[r2SCAN+rVV10] NiPo [P63/mmc, #194], Ni-site Au, 1 in 16: density of states within about 0.4 eV of the Fermi level = 0.614 states/eV per atom
[HSEsol] Ga2BaGe2 [Cmcm, #63], (100) slab, 8.8 Å film: theoretical band gap = 0.00 eV